Simulation summary

According to r²SCAN, MgAl2Se3S (Cm, #8) has an average volume per atom of 24.4 Å^3/atom.
At the HSE06 level, an indium atom occupying a gallium lattice site in hexagonal YGaO3 (P63cm, #185) (sublattice concentration 1/6) shows a calculated maximum gap around the Fermi energy of 4.516 eV and a calculated energy of the lowest unoccupied state relative to the highest occupied state of 4.516 eV.
According to PBEsol, a neutral Al-on-Nb antisite in NbWAlC (P-3m1) (32-atom cell, from the pure elements) has a defect formation energy of 1.67 eV.
At the HSE06 level, Ni substituting for Au (site 2 of 2) in Au3Cu (Pmmn) (1 in 24) shows a mean density of states in a window of roughly ±0.4 eV centred on EF of 0.243 states/eV per atom.
At the r²SCAN level, Au substituting for Cu in Ag2CuPTe4 (I-4) (1 in 4) shows an a-axis length of 6.324 Å, a unit-cell parameter c of 11.65 Å, a doped-site bond distance d_avg, averaged over the 4 nearest neighbours of 2.698 Å and a volumetric strain based on volume per atom of 1.394 %.
At the PBEsol level, YAsO4 (P6222, #180) shows an electron effective mass of 0.74 m_e.
At the PBEsol level, a (100)-oriented Y3Sc2InN6 surface (C2/m, #12) (film thickness 10.0 Å) shows an electron affinity χ of 2.48 eV.
At the HSE06 level, Mg2Cd2SeTe3 (Pm, #6) shows a formation energy per atom of -0.86 eV per atom.
At the r2SCAN+rVV10 level, a neutral thorium-on-potassium antisite (site 2 of 2) in K2ThSnSe4 (P2/m, #10) (supercell size: 32 atoms) (remark: doubtful) shows a net spin magnetisation per cell of 0.166 μB and a maximum local spin moment of 0.039 μB.
At the vdW-DF-C09 level, a neutral gallium-on-phosphorus antisite (site 3 of 6) in In2Ga2P3As (Pm, #6) (supercell size: 32 atoms) (remark: doubtful) shows a net spin magnetisation per cell of 0.010 μB.
At the optB88-vdW level, a (001)-oriented PdNi2B surface (Cmcm, #63) (film thickness 10.0 Å) shows a work function of 4.01 eV.
According to HSE06+D3(BJ), a 2D sheet of V2Pt3S3Se7 (Cm, #8) (number of layers: 1) has a calculated band gap Eg of 0.90 eV.
According to HISS, the (010) surface of LiFeAl2O6 (C2/m) (8.4 Å film) (remark: not the ground state) has a valence band maximum below the vacuum level of 8.01 eV.
At the PBEsol+DMFT level, Mn substituting for Co (site 1 of 2) in Fe13Co2Ni (P4/mmm) (1 in 4) shows a largest screened d-shell local moment in the paramagnetic phase of 2.747 μB and a maximum short-time (τ = 0) d-shell moment of 3.174 μB.
According to PBEsol, a phosphorus atom occupying an oxygen lattice site (4-fold site) in fergusonite LuNbO4 (P doping level: 3.12%) has a net spin magnetisation per cell of 1 μB and a maximum local spin moment of 0.364 μB.
According to r²SCAN, a neutral Ga-on-Pt antisite in Rh6PtGa (C2/m) (32-atom cell) has a mean density of states in a window of roughly ±0.4 eV centred on EF of 1.091 states/eV per atom.
According to LDA, a platinum atom occupying a cobalt lattice site (next to 7 Si) in Ru3Co5Si8 (R3, #146) (sublattice concentration 1/10) (remark: doubtful: the average over energy may be far from the value at the Fermi level itself, and can even change the other way) has a mean density of states in a window of roughly ±0.4 eV centred on EF of 0.583 states/eV per atom.
At the r2SCAN+SOC level, a magnesium atom occupying a silver lattice site in AgGaTe2 (P-4m2, #115) (sublattice concentration 1/8) (remark: doubtful: it includes the strain energy of another functional's geometry) shows a substitution energy E_sub of -1.04 eV.
According to PBEsol, HfZr3O (R-3m) has a mean density of states in a window of roughly ±0.4 eV centred on EF of 0.822 states/eV per atom.
At the optB86b-vdW level, the (110) surface of orthorhombic NiGe (Pnma) (5.8 Å film) (remark: doubtful: it includes the strain energy of another functional's geometry) shows a surface energy per unit area of 1.81 J/m^2.
According to TM, Sr4PSbICl (P2/m, #10) has an average volume per atom of 34.7 Å^3/atom.
According to HSE06, stannite Cu2ZnGeSe4 has a calculated energy of the lowest unoccupied state relative to the highest occupied state of 0.830 eV.
According to r2SCAN+rVV10, a niobium atom occupying a germanium lattice site in Ga2GeO5 (Pnnm, #58) (sublattice concentration 1/4) has a calculated maximum gap around the Fermi energy of 3.364 eV and a calculated energy of the lowest unoccupied state relative to the highest occupied state of 0.000 eV.
According to LDA, Y5InAl2 (Fmmm, #69) has a mean density of states in a window of roughly ±0.4 eV centred on EF of 1.197 states/eV per atom.
At the PBEsol level, a (11-20)-oriented Sr2AuAl surface (R3m, #160) (film thickness 6.7 Å) shows a surface energy per unit area of 0.70 J/m^2.
According to r²SCAN, a (001)-oriented Au3Ag4Sn2 surface (C2/m, #12) (film thickness 16.7 Å) has a surface energy per unit area of 0.91 J/m^2.
According to SG4, a neutral Al vacancy (6-fold site) in Rh2Al3 (P-3m1) (30-atom cell) has a mean density of states in a window of roughly ±0.4 eV centred on EF of 0.510 states/eV per atom.
At the r2SCAN+D3(BJ) level, a (100)-oriented TaRuRhGe surface (I-4m2, #119) (film thickness 8.0 Å) shows a calculated band gap Eg of 0.00 eV.
According to HSE06, InAl3P3As (R3m, #160) has a calculated maximum gap around the Fermi energy of 1.921 eV and a calculated energy of the lowest unoccupied state relative to the highest occupied state of 1.921 eV.
At the r²SCAN level, a (110)-oriented Zr4AgZn surface (P4/mmm, #123) (film thickness 6.9 Å) shows a surface energy per unit area of 1.79 J/m^2.
According to r2SCAN0, an antimony atom occupying a phosphorus lattice site (site 6 of 8) in BaP10 (Cmc21, #36) (sublattice concentration 1/60) has a calculated maximum gap around the Fermi energy of 2.599 eV and a calculated energy of the lowest unoccupied state relative to the highest occupied state of 2.599 eV.
According to r²SCAN, a (100)-oriented ordered Ga0.2Al0.8Sb surface (I-4m2, #119) (film thickness 6.5 Å) has a valence band maximum below the vacuum level of 5.08 eV.